When the (110) surface of Hf5CN4 (I4/m) (20.4 Å film) is calculated with PBE, the work function Φ is 2.65 eV.